Computed values

RuSbS in P21/c; PET-OMAD-S (machine-learned potential); GH 90.90 GPa; modulus of elasticity (Hill average) 224.2 GPa; ν_VRH 0.233; speed of sound (longitudinal, polycrystalline) 5.782 km s⁻¹; transverse sound velocity vt of the polycrystalline aggregate 3.411 km s⁻¹; Debye characteristic temperature from elastic data 428.9 K
Sr2AlFeO6 in Fm-3m; PET-OMat-S (machine-learned potential) (remark: not the ground state); GH 64.62 GPa; modulus of elasticity (Hill average) 158.8 GPa; maximum zone-centre vibrational frequency of the computational cell 556.6 cm⁻¹; ν_VRH 0.229; speed of sound (longitudinal, polycrystalline) 6.017 km s⁻¹; transverse sound velocity vt of the polycrystalline aggregate 3.569 km s⁻¹
Nb3MoAl2C2 in P3m1; PET-OMAD-S (machine-learned potential); GH 110.9 GPa; modulus of elasticity (Hill average) 272.6 GPa; elastic stiffness constant C11 294.4 GPa; elastic stiffness constant C12 84.36 GPa; elastic stiffness constant C13 113.2 GPa; elastic stiffness constant C33 297.3 GPa
CSi13 in R3m; PET-OMat-S (machine-learned potential); GH 59.69 GPa; modulus of elasticity (Hill average) 146.9 GPa; elastic stiffness constant C11 166.2 GPa; elastic stiffness constant C12 51.76 GPa; elastic stiffness constant C13 44.59 GPa; elastic stiffness constant C33 205.7 GPa
CeAg2Ga in Fm-3m; SevenNet-0 (machine-learned potential); GH 8.00 GPa; modulus of elasticity (Hill average) 23.19 GPa; elastic stiffness constant C11 76.93 GPa; elastic stiffness constant C12 76.31 GPa; elastic stiffness constant C44 25.17 GPa; ν_VRH 0.450
LaY3Se8 in Cm; DFT-r2SCAN; GH 23.17 GPa; modulus of elasticity (Hill average) 61.64 GPa; maximum zone-centre vibrational frequency of the computational cell 283.4 cm⁻¹; ν_VRH 0.331; speed of sound (longitudinal, polycrystalline) 4.194 km s⁻¹; transverse sound velocity vt of the polycrystalline aggregate 2.110 km s⁻¹
In3Sn in Pmmn; PET-OMAD-S (machine-learned potential) (remark: doubtful: it relaxed to a cell whose proportions differ from the given one's by over 8%); GH 5.41 GPa; modulus of elasticity (Hill average) 15.57 GPa; ν_VRH 0.440; speed of sound (longitudinal, polycrystalline) 2.600 km s⁻¹; transverse sound velocity vt of the polycrystalline aggregate 0.854 km s⁻¹; Debye characteristic temperature from elastic data 97.76 K
Cd5STe2Se2 in P1; PET-OMAD-S (machine-learned potential); GH 14.31 GPa; modulus of elasticity (Hill average) 39.02 GPa; maximum zone-centre vibrational frequency of the computational cell 258.9 cm⁻¹; mixing energy relative to Cd5STe4 and Cd5SSe4 in the I-4 structure 6.050 meV atom⁻¹; ν_VRH 0.363; speed of sound (longitudinal, polycrystalline) 3.438 km s⁻¹
PdNiCl6 in R-3; DFT-PBEsol (remark: not the ground state); GH 24.99 GPa; modulus of elasticity (Hill average) 62.34 GPa; elastic stiffness constant C11 63.55 GPa; elastic stiffness constant C12 14.26 GPa; elastic stiffness constant C13 36.15 GPa; elastic stiffness constant C33 90.31 GPa
GaAl4N5 in Imm2; PET-MAD-S 1.6 (machine-learned potential); GH 127.8 GPa; modulus of elasticity (Hill average) 314.5 GPa; ν_VRH 0.230; empirically estimated Vickers hardness 19.30 GPa; speed of sound (longitudinal, polycrystalline) 9.707 km s⁻¹; transverse sound velocity vt of the polycrystalline aggregate 5.747 km s⁻¹
La2PtCuZn4 in Amm2; PET-MAD-S 1.6 (machine-learned potential); GH 22.68 GPa; modulus of elasticity (Hill average) 61.88 GPa; ν_VRH 0.364; speed of sound (longitudinal, polycrystalline) 3.540 km s⁻¹; transverse sound velocity vt of the polycrystalline aggregate 1.637 km s⁻¹; Debye characteristic temperature from elastic data 203.7 K
Ba2CN2Cl2 in C2/m; DFT-HSE06; GH 13.23 GPa; modulus of elasticity (Hill average) 35.49 GPa; maximum zone-centre vibrational frequency of the computational cell 2033 cm⁻¹; ν_VRH 0.341; speed of sound (longitudinal, polycrystalline) 3.876 km s⁻¹; transverse sound velocity vt of the polycrystalline aggregate 1.902 km s⁻¹
CsK4F5 in C2/m; PET-MAD-S 1.6+D3(BJ) (machine-learned potential); GH 15.37 GPa; modulus of elasticity (Hill average) 40.02 GPa; maximum zone-centre vibrational frequency of the computational cell 272.3 cm⁻¹; ν_VRH 0.301; speed of sound (longitudinal, polycrystalline) 4.121 km s⁻¹; transverse sound velocity vt of the polycrystalline aggregate 2.197 km s⁻¹
BeCd3S2Te2 in R3m; DFT-PBEsol; GH 18.05 GPa; modulus of elasticity (Hill average) 48.66 GPa; elastic stiffness constant C11 79.25 GPa; elastic stiffness constant C12 37.69 GPa; elastic stiffness constant C13 36.80 GPa; elastic stiffness constant C33 101.5 GPa
HfZnCuAl in F-43m; HISS; GH 45.88 GPa; modulus of elasticity (Hill average) 122.7 GPa; elastic stiffness constant C11 168.4 GPa; elastic stiffness constant C12 104.7 GPa; elastic stiffness constant C44 58.59 GPa; ν_VRH 0.338
MgGeAs2 in I-42d; PET-OMAD-S (machine-learned potential); GH 24.57 GPa; modulus of elasticity (Hill average) 64.14 GPa; elastic stiffness constant C11 82.33 GPa; elastic stiffness constant C12 45.51 GPa; elastic stiffness constant C13 43.42 GPa; elastic stiffness constant C33 68.18 GPa